Simulation summary

compound; symmetry; system; theory; result
Ba4SnO6; R-3c, No. 167; (12-32) slab; r2SCAN meta-GGA; surface energy γ 0.77 J/m²
RbHf2TaN4; P63mc, No. 186; -; r2SCAN meta-GGA; "crystal density 10.66 g cm⁻³; energy above the convex hull of competing phases 118 meV per atom; atomization energy per atom 6.47 eV per atom; density of states at the Fermi level 0.15 per eV per atom"